According to r2SCAN, MoZn6 (Fm-3m) has a mean Bader charge on molybdenum atoms of 0.10 e and a mean Bader charge on zinc atoms of -0.02 e.
According to r2SCAN, Y2Rh3Al9 (C2/c, #15) has a n(Y 4d) per atom summed over filled states of 2.4, a barycentre of the filled part of the Y 4d band referenced to the Fermi energy of -2.23 eV, a n(Rh 4d) per atom summed over filled states of 8.5, a barycentre of the filled part of the Rh 4d band referenced to the Fermi energy of -2.98 eV, a n(Al 3p) per atom summed over filled states of 2.1 and a barycentre of the filled part of the Al 3p band referenced to the Fermi energy of -3.35 eV.
According to r2SCAN, CoPd6Zn (P4/mmm) has a magnetic moment per atom of 0.43 μB/atom.
At the r2SCAN level, TiNb2Pt (Ama2) shows a width of the energy range where the principal components of Re ε differ in sign of 0.00 eV and an average interband ε₂ between 800 and 2500 nm of 62.